DFT results

ωB97X-D3(BJ) predicts that gaseous SiMeCl⁺ (doublet, cation of: chloro(methyl)silicon) has a zero point energy (ZPE) of 1.022 eV, a lowest harmonic vibrational frequency of 77 cm⁻¹ and a highest normal-mode frequency (harmonic) of 3188 cm⁻¹.